Formula & Space group & System & Functional & Remark & Substitutional energy [eV] \\
\hline
ScBi$_{4}$SbTe$_{9}$ & Cm & Bi-site Ge (site 3 of 4), on 1 of 12 sublattice sites & DFT (LDA) & doubtful: it includes the strain energy of another functional's geometry & 0.56 \\